Computed values

NbCr2GaC2 [P63/mmc] by r²SCAN → theoretical band gap 0.00 eV
Rh2Ni2O5 [Pnma] by r²SCAN+U → theoretical band gap 1.36 eV
Sr2Bi3RuO12 [C2] by HSE06 → theoretical band gap 2.27 eV
RePbO3 [Imma] by HSE06 → theoretical band gap 1.72 eV
ZrGa2NiN4 [Pmn21] by r²SCAN → theoretical band gap 1.20 eV
Ta3TiO8 [Immm] by r²SCAN → theoretical band gap 0.00 eV
ScMg3N3 [P31] by r²SCAN → theoretical band gap 2.46 eV
NaSbF6 [P21/c] by HSE06 → theoretical band gap 7.79 eV
AlLiB4C4 [Cmce] by HSE06 → theoretical band gap 1.83 eV
BaAs2O6 [R3] by r²SCAN → theoretical band gap 2.54 eV
MgBaS2 [Pnma] by r²SCAN+rVV10 → theoretical band gap 2.32 eV
C69N4 [R3] by HSE06 → theoretical band gap 0.62 eV
IrTiP [P63mc] by HSE06 → theoretical band gap 0.06 eV
NaLi2Ti3H3F18 [P1] by GW (G0W0@r²SCAN) → theoretical band gap 9.18 eV
RuIn2LiO6 [R3] by HSE06 → theoretical band gap 2.51 eV
Ta4CuC [P2/m] by r²SCAN → theoretical band gap 0.00 eV
GaHfSbO6 [P321] by r²SCAN+rVV10 → theoretical band gap 4.22 eV
Ru3CaSr5H18 [P3m1] by r²SCAN → theoretical band gap 2.59 eV
Ag3VO4 [R3m] by DD-r²SCANH with spin-orbit coupling → theoretical band gap 2.44 eV
TiY3O6 [Ia-3] by r²SCAN+U → theoretical band gap 1.80 eV
MoTiZn2N4 [P63mc] by r²SCAN → theoretical band gap 0.17 eV
Mg3CaTe4 [P4/mmm] by HSE06 → theoretical band gap 0.91 eV
Mo4C [P-3m1] by r²SCAN → theoretical band gap 0.00 eV
ReNbBiO6 [P21/c] by HSE06 → theoretical band gap 2.10 eV